4H-silicon carbide, complex of a C-on-Si antisite and a missing Si atom, 4H polytype, charge -2, spin 1, on the hexagonal site of Si and the quasi-cubic site of Si, about C1 symmetry, nucleus: C with 1 C at 1.57 Å and 2 Si at 1.89 Å, with the most spin / HSE / isotropic ¹³C hyperfine coupling a 62.4 MHz / axial ¹³C hyperfine coupling b (A∥ = a + 2b) 32.3 MHz / net spin on the atom (in its Voronoi cell) 0.720 electrons / net s spin on the atom (in its PAW sphere) 0.030 electrons / net p spin on the atom (in its PAW sphere) 0.366 electrons